Computed values

formula & symmetry & functional & result \\
\hline
ordered Ba0.5Sr0.5S6 & C2, no. 5 & r2SCAN & mean Ba–neighbor distance (8 nearest neighbors) 3.298 Å; mean Sr–neighbor distance (8 nearest neighbors) 3.181 Å \\
BaSrSnO4 & Cmc21, no. 36 & PBEsol & mean Ba–neighbor distance (8 nearest neighbors) 2.790 Å \\
BaSr2Y3Ag3In3 & Imm2, no. 44 & PBEsol & mean Ba–neighbor distance (8 nearest neighbors) 3.394 Å \\
BaPbAl4O8 & Pm & r2SCAN & mean Ba–neighbor distance (8 nearest neighbors) 2.878 Å; mean Pb–neighbor distance (8 nearest neighbors) 2.880 Å \\
ordered Ba0.5Sr1.5CuSi2O7 & Cm, no. 8 & HSE06 & mean Ba–neighbor distance (8 nearest neighbors) 2.805 Å; mean Sr–neighbor distance (8 nearest neighbors) 2.691 Å \\